First-principles data

Calculations on Au9 Cu1 Mn2 in P4/mmm with r2SCAN meta-GGA yield a states at the Fermi level per eV per atom of its element (Mn 3d) of 0.28, a states at the Fermi level per eV per atom of its element (Cu 3d) of 0.060 and a states at the Fermi level per eV per atom of its element (Au 5d) of 0.11.
With r2SCAN meta-GGA, we obtain for Au4 Ga3 Ge1 La2 in P-4m2 a states at the Fermi level per eV per atom of its element (La 5d) of 0.82, a states at the Fermi level per eV per atom of its element (La 4f) of 0.12, a states at the Fermi level per eV per atom of its element (Au 5d) of 0.11, a states at the Fermi level per eV per atom of its element (Ga 4s) of 0.059, a states at the Fermi level per eV per atom of its element (Ga 4p) of 0.47 and a states at the Fermi level per eV per atom of its element (Ge 4s) of 0.058.
With r2SCAN meta-GGA, we obtain for Ga8 Pd4 Sr1 in I4/mmm a states at the Fermi level per eV per atom of its element (Sr 4d) of 0.52, a states at the Fermi level per eV per atom of its element (Pd 4d) of 0.23, a states at the Fermi level per eV per atom of its element (Ga 4s) of 0.085 and a states at the Fermi level per eV per atom of its element (Ga 4p) of 0.23.
Calculations on Mn7 Ru6 in C2 with r2SCAN meta-GGA yield a states at the Fermi level per eV per atom of its element (Mn 3d) of 0.38 and a states at the Fermi level per eV per atom of its element (Ru 4d) of 0.77.
Calculations on La3Pt2Sn4 in C2/m with r2SCAN meta-GGA yield a states at the Fermi level per eV per atom of its element (La 5d) of 0.52, a states at the Fermi level per eV per atom of its element (La 4f) of 0.073, a states at the Fermi level per eV per atom of its element (Pt 5d) of 0.24, a states at the Fermi level per eV per atom of its element (Sn 5s) of 0.017 and a states at the Fermi level per eV per atom of its element (Sn 5p) of 0.34.
With r2SCAN meta-GGA, we obtain for In1 Rh4 Ti5 in P4/mmm a states at the Fermi level per eV per atom of its element (Ti 3d) of 1.04, a states at the Fermi level per eV per atom of its element (Rh 4d) of 0.42, a states at the Fermi level per eV per atom of its element (In 5s) of 0.036 and a states at the Fermi level per eV per atom of its element (In 5p) of 0.16.
Calculations on Y2B3C2 in Cmmm with r2SCAN meta-GGA yield a states at the Fermi level per eV per atom of its element (Y 4d) of 0.56, a states at the Fermi level per eV per atom of its element (B 2p) of 0.17 and a states at the Fermi level per eV per atom of its element (C 2p) of 0.15.
With r2SCAN meta-GGA, we obtain for Ir1 Ni2 Zr1 in P4/mmm a states at the Fermi level per eV per atom of its element (Zr 4d) of 0.17, a states at the Fermi level per eV per atom of its element (Ni 3d) of 0.88 and a states at the Fermi level per eV per atom of its element (Ir 5d) of 0.57.
Calculations on Au8 Sc1 Zn2 in C2/m with r2SCAN meta-GGA yield a states at the Fermi level per eV per atom of its element (Sc 3d) of 0.48, a states at the Fermi level per eV per atom of its element (Au 5d) of 0.049 and a states at the Fermi level per eV per atom of its element (Zn 3d) of 0.004.
Calculations on Ag1 Bi1 Sr2 in P4/mmm with r²SCAN+rVV10 yield a states at the Fermi level per eV per atom of its element (Sr 4d) of 0.21, a states at the Fermi level per eV per atom of its element (Ag 4d) of 0.009, a states at the Fermi level per eV per atom of its element (Bi 6s) of 0.015 and a states at the Fermi level per eV per atom of its element (Bi 6p) of 0.48.
Calculations on ordered Pd3Ga0.5Al0.5 in P4/mmm with r2SCAN meta-GGA yield a states at the Fermi level per eV per atom of its element (Pd 4d) of 0.81, a states at the Fermi level per eV per atom of its element (Ga 4s) of 0.23, a states at the Fermi level per eV per atom of its element (Ga 4p) of 0.14 and a states at the Fermi level per eV per atom of its element (Al 3p) of 0.14.
With r²SCAN+rVV10, we obtain for Sb1 Sn3 Te2 in I4mm a states at the Fermi level per eV per atom of its element (Sn 5s) of 0.12, a states at the Fermi level per eV per atom of its element (Sn 5p) of 0.16, a states at the Fermi level per eV per atom of its element (Sb 5s) of 0.034, a states at the Fermi level per eV per atom of its element (Sb 5p) of 0.54, a states at the Fermi level per eV per atom of its element (Te 5s) of 0.021 and a states at the Fermi level per eV per atom of its element (Te 5p) of 0.23.
With r2SCAN meta-GGA, we obtain for Y5AlSi5 in Cmcm a states at the Fermi level per eV per atom of its element (Y 4d) of 0.73, a states at the Fermi level per eV per atom of its element (Al 3p) of 0.12 and a states at the Fermi level per eV per atom of its element (Si 3p) of 0.20.
Calculations on Ga2 Sc1 in Cmmm with r2SCAN meta-GGA yield a states at the Fermi level per eV per atom of its element (Sc 3d) of 0.62, a states at the Fermi level per eV per atom of its element (Ga 4s) of 0.050 and a states at the Fermi level per eV per atom of its element (Ga 4p) of 0.22.
With r2SCAN meta-GGA, we obtain for Cr1 Rh6 Ru1 in P4/mmm a states at the Fermi level per eV per atom of its element (Cr 3d) of 0.80, a states at the Fermi level per eV per atom of its element (Ru 4d) of 1.38 and a states at the Fermi level per eV per atom of its element (Rh 4d) of 0.80.
With r2SCAN meta-GGA, we obtain for Cd2 Ir1 Li3 O6 in C2/m a states at the Fermi level per eV per atom of its element (Cd 4d) of 0.007, a states at the Fermi level per eV per atom of its element (Ir 5d) of 1.03 and a states at the Fermi level per eV per atom of its element (O 2p) of 0.11.